DFT results

r²SCAN+rVV10 predicts that the band of the symmetric C-H stretch of CH3 bonded to Si (3 modes per cell) at the reacting site before the step O-SiMe3* + MoO2Cl2 → O-MoO2Cl* + SiMe3Cl (earlier: SiMe3(NMe2) binds at O-H and loses NMe2 as HNMe2) on α-cristobalite SiO$_2$(101) surface with 4.9 single silanol groups per nm² (simulation cell of 1.6 nm²) (remark: not checked against measurements) has an I$_{IR}$ per cell (E ⊥ surface) of 2.1 km/mol.
rev-vdW-DF2 gives the band of the Si-C stretch of CH3 bonded to Si (one mode per cell) at the reacting site after the step SiH3CH3(g) → SiH2CH3* + H* (at the two atoms of one dimer (bare Si and bare Si)) on Si(001)-2×1 surface without adsorbates (simulation cell of 2.4 nm²) (remark: not checked against measurements; the product may have lower forms) an I$_{IR}$ per cell (E ⊥ surface) of 17 km/mol.
GGA-PBEsol predicts that the band of the Al-Cl stretch of Cl bonded to Al (one mode per cell) at the reacting site before the step O-H* + O-AlCl2* → (O)2AlCl* + HCl (earlier: AlCl3 monomer binds at O-H and loses Cl as HCl) on amorphous InGaZnO$_4$ with a surface OH density of 6.9 nm⁻² (simulation cell of 1.2 nm²) (remark: not checked against measurements; one small patch, and a learned potential made the glass; other bonds also changed, which the equation doesn't show; rough, from few k-points) has an IR band intensity per simulation cell (sum over both field directions parallel to the surface) of 7.8 km/mol.
r²SCAN+rVV10 gives the band of the bend of CH bonded to two C (the 5th highest in wavenumber of 6 such; 3 modes per cell) at the reacting site after the step RuCp2 → Ru(C5H5)* + C5H5* on bare (111)-oriented Al (simulation cell of 1.1 nm²) (remark: not checked against measurements; the product may have lower forms) an I$_{IR}$ per cell (E ⊥ surface) of 1.8 km/mol.
GGA-PBEsol gives the band of the symmetric C-H stretch of CH3 bonded to N (6 modes per cell) at the reacting site after the step Hf(NMe2)4 → Hf(NMe2)3* + NMe2* on Ru(0001) with hcp-site O at one-quarter-monolayer coverage in a (2×2) arrangement (simulation cell of 1.0 nm²) (remark: not checked against measurements; the product may have lower forms) an I$_{IR}$ per cell (E ⊥ surface) of 110 km/mol.
r²SCAN+rVV10 predicts that the band of the C-C stretch of CH bonded to two C and Ru (mixed with the bend of CH bonded to two C and Ru; the higher in wavenumber of 2 such; 2 modes per cell) at the reacting site after the step RuCp2 → Ru(C5H5)* + C5H5* on Ir(111) covered by a quarter monolayer of fcc-hollow O in a (2×2) structure (simulation cell of 1.0 nm²) (remark: not checked against measurements; the product may have lower forms) has an I$_{IR}$ per cell (E ⊥ surface) of 0.4 km/mol.
rev-vdW-DF2 predicts that the band of the Mo-O stretch of O bonded to Hf and Mo (one mode per cell) at the reacting site after the step O-MoO2Cl* + H2O → O-MoO2(OH)* + HCl (earlier: MoO2Cl2 binds at O-H and loses Cl as HCl) on OH-covered monoclinic HfO$_2$($\bar{1}$11) (2.3 terminal OH nm⁻², 2.3 bridging OH nm⁻²) (simulation cell of 1.3 nm²) (remark: not checked against measurements; the product may have lower forms) has an I$_{IR}$ per cell (E ⊥ surface) of 25 km/mol.
GGA-PBEsol gives the band of the rock of SiH2 bonded to Ge and Si (mixed with the rock of SiH3 bonded to Si; one mode per cell) at the reacting site after the step Si2H6(g) → Si2H5* + H* (at two bonded surface atoms (bare Ge and bare Ge)) on otherwise H-covered Ge(110) (1.4 nm² cell) (remark: not checked against measurements; the product may have lower forms; less sure, as it couples to atoms that were held) an I$_{IR}$ per cell (E ⊥ surface) of 0.6 km/mol.
GGA-PBEsol predicts that the band of the Si-N stretch of NH2 bonded to Si (mixed with the motion of the slab's own bonds; 6 modes per cell) on Si$_3$N$_4$ (amorphous, surface NH$_2$: 4.3 nm⁻², surface NH: 4.3 nm⁻²) (simulation cell of 1.2 nm²) (remark: not checked against measurements; one small patch, and a learned potential made the glass; rough, from few k-points) has an IR band intensity per simulation cell (sum over both field directions parallel to the surface) of 450 km/mol.
rev-vdW-DF2 gives the band of the umbrella of CH3 bonded to O (one mode per cell) at the reacting site before the step OMe* → O* + CH3* (earlier: OMe is adsorbed alone) on bare (110)-oriented Mo (simulation cell of 1.1 nm²) (remark: not checked against measurements) an I$_{IR}$ per cell (E ⊥ surface) of 3.4 km/mol.
GGA-PBEsol gives the band of the C-C stretch of CH3 bonded to C (mixed with the rock of CH3 bonded to C; the higher in wavenumber of 2 such; 2 modes per cell) at the reacting site after the step N-H* + Hf(NEtMe)4 → N-Hf(NEtMe)3* + HNEtMe on AlN(10$\bar{1}$0) fully covered with Al–NH$_2$ and N–H groups (one adsorbate per top-layer Al or N) (simulation cell of 0.9 nm²) (remark: not checked against measurements; the product may have lower forms; rough, from few k-points) an IR band intensity per simulation cell (sum over both field directions parallel to the surface) of 11 km/mol.
r²SCAN+rVV10 gives the band of the rock of CH3 bonded to Si (mixed with the antisymmetric Si-C stretch of CH3 bonded to Si; the 3rd highest in wavenumber of 3 such; 2 modes per cell) at the reacting site after the step SiMe3(NMe2) → SiMe3* + NMe2* on clean β-Ga$_2$O$_3$(010) surface (simulation cell of 1.4 nm²) (remark: not checked against measurements; the product may have lower forms) an I$_{IR}$ per cell (E ⊥ surface) of 1.1 km/mol.